Calculated properties

According to HISS, a Ga dangling bond (backed by three N) near the interface of SiO2 on the polar faces of Al0.25Ga0.75N (0.6 Å into the Al0.25Ga0.75N from interface 1, the metal face, (0001), of Al0.25Ga0.75N against SiO2, total charge 0, reaction: among the atoms of Ga-Cl + H2O, a step that breaks Al-Cl and forms Al-O) (remark: one path at one site in one model; a more direct path may be much lower; not checked against measurements) has an energy of the transition state relative to the neutral passivated site alone and H2O in the gas of 0.39 eV.